orthorhombic Y$_6$Ni$_6$AlGa$_2$ (Immm) by r²SCAN => DOS within ~0.4 eV of E$_F$ 0.707 states/eV per atom, formation energy referenced to the Immm phases of Y$_2$Ni$_2$Ga and Y$_2$Ni$_2$Al -0.343 meV atom⁻¹
MoSi2-type Ti2Pd (I4/mmm), Sr substituting for Ti, 1 in 18 by r²SCAN => DOS within ~0.4 eV of E$_F$ 0.791 states/eV per atom
MgY2N (P63/mmc) by HSE06 => DOS within ~0.4 eV of E$_F$ 0.727 states/eV per atom
orthorhombic RuCo$_2$PtAl$_4$ (Cmmm), neutral Pt-on-Ru antisite (Pt$_\text{Ru}$), 32-atom cell by PBEsol => DOS within ~0.4 eV of E$_F$ 0.379 states/eV per atom, electron spin polarization in an energy window around E$_F$ 7.73 %, total spin moment per cell 2.383 μ_B, maximum local spin moment 0.464 μ_B
monoclinic VZnCd$_2$Ga$_3$ (C2/m) by HSEsol => DOS within ~0.4 eV of E$_F$ 0.270 states/eV per atom, G$_{Hill}$ 52.72 GPa, VRH Young's modulus 134.2 GPa, Poisson's ratio (Voigt–Reuss–Hill average) 0.273, polycrystalline P-wave velocity 4.722 km/s, polycrystalline shear wave velocity 2.639 km/s
La2Ni3Zn5 (P-4m2), neutral Ni vacancy (5-fold site), 30-atom cell by r²SCAN+rVV10 => DOS within ~0.4 eV of E$_F$ 0.628 states/eV per atom
hexagonal Hf$_6$MnSn$_2$ (P-62m), Bi substituting for Sn (Bi$_\text{Sn}$), 1 in 6 by LDA => DOS within ~0.4 eV of E$_F$ 0.917 states/eV per atom
tetragonal BaLaBi (I4/mmm) by PBEsol => DOS within ~0.4 eV of E$_F$ 1.156 states/eV per atom
orthorhombic Ti$_2$Si$_3$ (Fmmm), vanadium substituting for Ti (11-fold site), 1 in 12 by r²SCAN+SOC => DOS within ~0.4 eV of E$_F$ 0.376 states/eV per atom
Ti6PdSb (Pm-3), Mg substituting for Ti, 4.17% Mg by r²SCAN-L => DOS within ~0.4 eV of E$_F$ 1.169 states/eV per atom
tetragonal YbSi$_3$ (I4/mmm) by LDA => DOS within ~0.4 eV of E$_F$ 0.337 states/eV per atom
orthorhombic Nb$_{12}$PtSn$_3$ (Pmmm), neutral vacancy on the Sn sublattice (V$_\text{Sn}$) (site 1 of 2), 32-atom cell by TM => DOS within ~0.4 eV of E$_F$ 1.131 states/eV per atom